Compound & Space group & Case & Method & Remark & Result \\
\hline
Be and Zr co-doped wurtzite GaN (16.7% and 16.7% of cation sites, respectively) & - & 0 GPa, Ga32Be8Zr8N48 quasirandom supercell, single configuration, one polar domain & r2SCAN & not checked against measurements & e33 piezoelectric coefficient 1.87 C/m2; e31 piezoelectric coefficient -0.47 C/m2; e15 piezoelectric coefficient -0.16 C/m2; effective e31 of a clamped film -1.25 C/m2 \\
an isolated pair of neutral Cl and W atoms & - & lowest electronic state found, spin-unrestricted & scalar-relativistic r²SCAN & - & N↑ − N↓ at 1.3 Å separation 1; N↑ − N↓ at 1.4 Å separation 1; N↑ − N↓ at 1.5 Å separation 3; N↑ − N↓ at 1.6 Å separation 3; N↑ − N↓ at 1.8 Å separation 5; N↑ − N↓ at 2 Å separation 5 \\
gaseous ZrF⁻ & - & triplet, anion of: zirconium monofluoride & ωB97X-D3(BJ) & - & Hirshfeld charge of the zirconium atom -0.65 e; Hirshfeld charge of the fluorine atom -0.35 e; spin population (Hirshfeld) of the zirconium atom 1.98; spin population (Hirshfeld) of the fluorine atom 0.02 \\
Ti5Si3 & No. 193 & point defect v(Si) & PBEsol + dilute-defect thermodynamics & the same calculation in r2SCAN missed its lab check on diffusion in compounds & E_f^eff (300 °C, stoichiometric) 2.16 eV; effective defect formation energy E_f,eff from the local Arrhenius slope of concentration at 300 °C, off-stoichiometric with 0.2 at.% excess Si 3.61 eV; effective defect formation energy E_f,eff from the local Arrhenius slope of concentration at 300 °C, off-stoichiometric with 0.2 at.% excess Ti 1.26 eV \\
the gas-phase protolysis Ru(EtCp)(dmpd) + N2H4 → Ru(NH2NH)(EtCp) + Hdmpd & - & Hdmpd: 2,4-dimethyl-1,3-pentadiene, dmpd: 2,4-dimethylpentadienyl & r²SCAN-D4//ωB97X-D3(BJ) & the same calculation in ωB97M-V missed its lab check on activation energies; the saddle lies below the separated products & singlet TS enthalpy relative to isolated reactants (T = 298 K) 48.0 kJ mol⁻¹ \\
gas-phase dissociative electron attachment e⁻ + SnCl3(OPh) → SnCl3 + OPh⁻ & - & - & r²SCAN-D4//ωB97X-D3(BJ) & not checked against measurements & thermodynamic threshold energy at 0 K -0.06 eV \\
O interstitial in an amorphous HfO2 stack between TiN(001) electrodes with 5.2 nm⁻² excess O & - & 2.3 Å into the electrode, measured from interface 1, 8.6×10¹³/cm² & LAK & one site in one model; the defect moves or rebonds away from this site & Bader charge on O -1.43 e \\
Al(CH3CH(CH2)CH3)2(Cp)* → Al(CH3CH(CH2)CH3)(Cp)* + CH3CH(CH2)CH3* on the Al/Sc-terminated Al3Sc(111) surface & - & - & harmonic transition-state theory on rev-vdW-DF2 & this method missed its lab check on barriers & lg(k_fwd/s⁻¹) at 200 °C 6.8; lg(k_fwd/s⁻¹) at 300 °C 7.8; lg(k_fwd/s⁻¹) at 400 °C 8.5; log₁₀(k_−1/s⁻¹), reverse step, per site with θ = 1 for each reacting adsorbate, T = 300 °C 5.7; common logarithm of the reaction probability per molecule striking the surface from the gas at 300 °C 0.0 \\
single ruthenium atom on the (110) face of tantalum & - & - & transition-state theory on PBEsol with r²SCAN+rVV10's prefactor & the same calculation in r2SCAN+rVV10 missed its lab check on barriers & single-path hopping rate in the most favourable direction at 25 °C 7.9 s⁻¹; single-path hopping rate in the most favourable direction at 100 °C 1500 s⁻¹; single-path hopping rate in the most favourable direction at 250 °C 590000 s⁻¹; single-path hopping rate in the most favourable direction at 400 °C 1.6e+07 s⁻¹ \\
amorphous In-Ga-Zn-O (In:Ga:Zn = 3:1:2) & - & In atom (bonded to 5 O and 1 H; to 6 O without the defect; 1.87 Å from the defect) at an O vacancy holding one H (charge -1; as H on metal; the missing O was bonded to 2 In and 2 Zn; nearest metals In at 1.3 Å, In at 1.7 Å, In at 2.8 Å, Zn at 3.8 Å and Ga at 3.8 Å) & r2SCAN & not checked against measurements; a learned potential made the glass; metals trap two of the electrons, and in HSE06 such forms are almost never as stable as charge +1; without the cell's charged background, about 0.2 eV higher per unit of positive charge; with the core hole its sign may differ & In 1s BE shift (initial state only) vs. mean In BE of the defect-free film 0.21 eV; In 1s binding energy shift without final-state effects, relative to the same atom in the absence of the defect 0.32 eV \\
bare a-InGaZnO4 & - & O atom (bonded to C and Al, and to Zn of the surface) of intact adsorbed AlMe2(OiPr), adsorbate coverage of 0.86 per nm² & HSE06 ΔSCF on r²SCAN+rVV10 geometries & not checked against measurements; one small patch, and a learned potential made the glass & chemical shift ΔEb of the O 1s photoelectron line, taking O attached to C and Al in gas-phase AlMe₂(OiPr) as zero 0.55 eV \\
a-Si3N4 with an areal density of 4.3 per nm² for NH2 and 4.3 per nm² for NH & - & RuO4 adsorbed on a full inhibitor layer of benzenethiol (bound by PhSH + NH2* → C6H5S* + NH3; 3.4 per nm²), less one molecule per cell,, lateral cell area: 1.16 nm² & r²SCAN+rVV10 & one patch of a glass that a learned potential made; the slab has a lower form & closest approach of the molecule's Ru to any surface N atom 2.53 angstrom; precursor Ru height above the top non-hydrogen atom of the undisturbed layer -0.7 angstrom; net Bader charge of the adsorbed molecule -0.21 e \\
dimethylaluminium chloride adsorbed on Si(100)-(2×1) terminated by one F on each dimer atom & - & adsorbed without dissociation, 0.85/nm² & HSE06-D3//r²SCAN+rVV10 & not checked against measurements; counts from the monomer, though the vapour can be largely dimers; at best metastable, as a reacted form is lower in r2SCAN+rVV10 & E_ads (negative for stable adsorption) -0.92 eV \\
Cu & No. 225 & uniaxial tension along [100] superimposed on a constant hydrostatic pressure of 4 GPa, other stress components relaxed, stress and strain relative to the hydrostatic state & r2SCAN & past the first instability in r2SCAN & lowest phonon frequency at 10% tensile strain (small-supercell wavevectors, translational modes excluded, negative if imaginary) 2.24 THz; lowest phonon frequency at 12.5% tensile strain (small-supercell wavevectors, translational modes excluded, negative if imaginary) 1.78 THz; lowest phonon frequency at 20% tensile strain (small-supercell wavevectors, translational modes excluded, negative if imaginary) -1.12 THz; lowest phonon frequency at 32.5% tensile strain (small-supercell wavevectors, translational modes excluded, negative if imaginary) -2.69 THz \\
amorphous In-Zn oxide (In:Zn = 1:2) & - & O atom (bonded to 4 Zn at 1.96 to 2.24 Å), defect-free, quenched sample 2 & LAK on r²SCAN geometries & such values missed their lab check; a learned potential made the glass & oxygen-17 quadrupolar coupling C_Q -2.78 MHz \\
transition state 2 of the aqueous-phase InCl2(H2O)-SbH2 + HF reaction (In–Sb scission, cluster model of InSb) & - & 3 further explicit waters, etchant at 1 mol/L, a path on which the metal first binds the new group; at this point: H transfer & B3LYP-D4/C-PCM & - & interatomic distance r(In-Sb) for the bond to the departing group 2.764 angstrom; magnitude of the imaginary frequency ν‡ 397 cm⁻¹ \\
gas-phase dissociative electron attachment e⁻ + WF6(NHMe2) → WF5(NHMe2) + F⁻ & - & - & ωB97M-V//ωB97X-D3(BJ) & not checked against measurements & thermodynamic threshold energy at 0 K 0.46 eV \\
pristine W(110) compared with an amorphous Si3N4 surface carrying 4.3 NH2 and 4.3 NH groups per nm² & - & initial uptake of Hf(NO3)4 with no inhibitor, precursor pressure at the surface 10 Pa & transition-state theory on optB88-vdW//r²SCAN+rVV10 (no better than guessing on published processes) & r2SCAN+rVV10 missed its lab check on sticking probabilities; first steps on ideal surfaces, not a film's selectivity; one patch of a glass that a learned potential made; the slab has a lower form; this approach missed its lab check on selectivity; uptake on Si3N4 may be too high; uptake on W(110) may be too high & log10 of the uptake rate ratio of W(110) to Si3N4 at 150 °C 0.0; log10 of the uptake rate ratio of W(110) to Si3N4 at 250 °C 0.5; log10 of the uptake rate ratio of W(110) to Si3N4 at 350 °C 1.4 \\
gas-phase reaction TaCl4(NiPr2) → TaCl4 + NiPr2 & - & - & a collision-limit estimate on CCSD(T)//PBE0-D3(BJ) & not checked against measurements & upper limit of log10 k∞ (k∞ in s⁻¹) at 200 °C -15.0; upper limit of log10 k∞ (k∞ in s⁻¹) at 300 °C -8.9; upper limit of log10 k∞ (k∞ in s⁻¹) at 400 °C -4.6 \\
rutile SnO2 & - & point defect In(Sn), best-case growth conditions for incorporation, μ_In = -2.98 eV and μ_Sn = -3.41 eV with the elemental standard states as zero & r²SCAN with HSE06 band edges + a polaron self-interaction correction & not checked against measurements & formation energy (charge 0, Fermi level at VBM) 2.12 eV \\
amorphous In-Ga-Zn-O (In:Ga:Zn = 3:2:1) & - & Ga atom (bonded to 4 O; 3.26 Å from the defect) at an O vacancy holding two H (charge 0; as two H on metals; the missing O was bonded to 2 In and 1 Zn; nearest metals In at 2.0 Å, Zn at 2.3 Å, In at 2.4 Å, Ga at 2.8 Å and Ga at 3.4 Å) & LAK on r²SCAN geometries & such values missed their lab check; a learned potential made the glass & C_Q (e²qQ/h) of ⁷¹Ga -13.6 MHz \\
amorphous Ta2O5 with 4.7 OH/nm² & - & acetylacetone (enol) adsorbed, lateral cell area: 1.27 nm² & optB88-vdW//r²SCAN+rVV10 & not checked against measurements; one patch of a glass that a learned potential made; the slab has a lower form & adsorption energy for molecular (undissociated) adsorption, negative if favorable -1.46 eV \\
SiCl4(ads) → SiCl3(ads) + Cl(ads) on the Rh(211) surface & - & - & harmonic transition-state theory on RPBE//rev-vdW-DF2 & the saddle is mainly another motion than the bond's breaking; further bonds break past the saddle; the reactant is unbound in this method, so this means little & lg(k_fwd/s⁻¹) at 200 °C 10.5; lg(k_fwd/s⁻¹) at 300 °C 10.8; lg(k_fwd/s⁻¹) at 400 °C 11.1 \\
CuAl2 & I4/mcm & O-O pair (interstitial O), θ phase structure, 96-site supercell & r2SCAN & not checked against measurements; only an order of magnitude, with no vibrational entropy & log₁₀ Keq for the pairing reaction X + Y ⇌ XY at 100 °C (dilute limit, concentrations normalized per host atom) 5.6; log₁₀ Keq for the pairing reaction X + Y ⇌ XY at 400 °C (dilute limit, concentrations normalized per host atom) 3.3 \\
alpha-Al2O3 & R-3c & Cu on Al's site, charge 0, spin 1, about C3 symmetry, nucleus: Cu with 6 O at 1.93 to 2.00 Å, part of the defect and with the most spin & DD-PBE0 on HSE06 geometries & transition-metal guests' couplings missed their lab check; much of the isotropic part may be the PAW potential's error; the orbital term is left out, and may be large & ⁶³Cu isotropic hyperfine constant -317 MHz \\
β-SiC & - & point defect Pd(i) & r²SCAN with HSE06 band edges & a lower state may be missing; a further charge may be stable & highest thermodynamically stable charge state 2 e; q_min (lowest stable charge state) 0.00 e \\
thermal Ru ALD on Ru(0001) using sequential pulses of (ethylbenzene)(1,3-butadiene)Ru(0), CH3CH2I and H2 & - & doses: 10 Pa for 2 s then 100 Pa for 10 s then 100 Pa for 10 s, with 5 s purges, PhEt: ethylbenzene & a mean-field microkinetic model on r²SCAN+rVV10//rev-vdW-DF2 (worse than guessing on published processes) & this model missed its lab check; the precursor already loosens a ligand as it lands; the model has no sink for the precursor's carbon, so any that stays limits growth; self-limited growth & net Ru GPC at 400 °C 1.5 atoms/nm² \\
aqueous reaction HF + C6H15FSi4 (SMILES F[Si]12C[SiH]3C[SiH](C[SiH](C3)C1)C2) → C6H16F2Si4 (SMILES C[SiH]1C[SiH]2C[SiH](C1)C[Si](F)(F)C2) & - & purely implicit solvation in pure water, undissociated molecules at 1 M & PBE0-D3(BJ)/SMD//B3LYP-D4 & checked against only a few measurements; the continuum hydrates HF too weakly & reaction free energy at 25 °C -88.4 kJ mol⁻¹ \\
gas-phase dissociative ionization e⁻ + AlH2(OEt) → AlH2⁺ + OEt + 2 e⁻ & - & - & ωB97M-V//ωB97X-D3(BJ) & not checked against measurements; a structure keeps a stray imaginary mode & thermodynamic threshold energy at 0 K 11.91 eV \\
Si4O5N2 on (001) silicon & - & O atom (bonded to 2 Si at 1.61 to 1.62 Å with an angle of 161°; 2.6 Å from the defect's centre; 1.2 Å into the amorphous Si4O5N2 from the interface) at interstitial O (charge 0; 0.9 Å into the Si from the interface) in a stack & PBEsol ΔSCF on HSE06 geometries & atoms' shifts narrowly missed their lab check; one small model of the interface & O 1s binding energy shift relative to the average inside the defect-free amorphous Si4O5N2 -0.43 eV; initial-state contribution to the O 1s core-level shift relative to the mean line position inside defect-free amorphous Si4O5N2 -0.09 eV; total minus initial-state O 1s BE shift, both measured from the mean line inside the amorphous Si4O5N2 with the defect absent -0.34 eV \\
AlN & - & point defect Mn(Al), defect conc. 1E20/cm³, zero charge, 4 unpaired e⁻, directional avg. & r²SCAN + T-matrix and Boltzmann transport & this method missed its lab check; leaves out scattering by the defect's spin or reorientation & κL (300 K, boundary MFP 20 nm) 28.9 W/(m·K); κL (300 K, boundary MFP 100 nm) 59.0 W/(m·K); κL (300 K, boundary MFP 1000 nm) 96.7 W/(m·K) \\
the second transition state in the aqueous cleavage of the Si-N bond of SiF3-N(SiH3)2 (a cluster model of silicon nitride) by F⁻ & - & 3 further explicit waters, etchant at 1 mol/L, associative path; at this point: Si-O forms & ωB97M-V/SMD//B3LYP-D4 & - & Wiberg index of the scissile Si–N bond to the leaving group 0.69; IAO partial charge of the central Si 1.97 e; intrinsic atomic orbital (IAO) charge of the departing nitrogen -1.33 e; WBI(Si–O, forming) 0.09 \\